Simulation summary

Task: estimate the r2SCAN+rVV10 result for F2 on hydroxylated monoclinic HfO2(001) with 7.6 bridging OH per nm² (non-dissociative adsorption, θ = 0.95 nm⁻²) (remark: at best metastable, as a reacted form is lower in r2SCAN+rVV10).
Answer: shortest nonbonded F···O distance between adsorbate F and surface O 2.22 Å and maximum adsorption-induced F–F bond length change 0.059 Å